formula & case & functional & remark & energy relative to AbbA BccB stacking [meV per unit cell] \\
\hline
a parallel bilayer of InSe midway between AbbA BccB and AbbA CaaC stacking & sites lettered from the bottom, anions in capitals & HSE06-D3(BJ) on r2SCAN+rVV10 geometries & not checked against measurements; sensitive to the layer spacing, which this method didn't relax & 29.64 \\